First-principles data

At the vdW-DF3-opt2 level, GaAl4As5 (space group I-4m2) shows a calculated band gap of 1.40 eV.
At the HSE06 level, Ti4SnSe6Te4 (space group P3m1) shows a calculated band gap of 0.00 eV.
According to HSEsol, TiAu4 (space group I4/m) (+2% biaxial strain parallel to (001)) has a calculated band gap of 0.00 eV.
At the HSE06 level, K6H2ClF3 (space group Cm) shows a calculated band gap of 4.59 eV.
According to LDA, Cs4Ca2Cl4IBr3 (space group Amm2) ([010] axis strained uniaxially by -0.5%) has a calculated band gap of 4.11 eV.
At the PBE0 level, La4PtO8 (space group Cmmm) shows a calculated band gap of 4.11 eV.
At the PBEsol level, C2H5N11O2 (space group P-1) (under 3 GPa) shows a calculated band gap of 1.75 eV.
According to HSE06, Ga2AlN2P (space group P63mc) has a calculated band gap of 0.00 eV.
At the HSE06 level, Ga3Al5PAs7 (space group Pm) (on the lattice of In3Al5PAs7) shows a calculated band gap of 1.53 eV.
At the OFR2 level, PdAu2Zn5 (space group I4/mmm) shows a calculated band gap of 0.00 eV.
According to rMS-RPBEl, Co6NiTa2V2 (space group P3m1) (-1.5% biaxial strain in the (0001) plane) has a calculated band gap of 0.00 eV.
According to rev-vdW-DF2, a sheet of WSeTe (remark: doubtful: so small a gap may close between the k-points) has a calculated band gap of 0.05 eV.
According to PBEsol, CoNiInSb (space group Pmma) (+3% biaxial strain parallel to (100)) has a calculated band gap of 0.00 eV.
According to r2SCAN, Ti3TaC3 (space group Cmcm) has a calculated band gap of 0.00 eV.
At the HSEsol level, CoPt3Pd4 (space group C2/m) shows a calculated band gap of 0.00 eV.
At the r2SCAN level, Al2V3Mo2 (space group C2/m) (on the lattice of Hf2V3Mo2) shows a calculated band gap of 0.00 eV.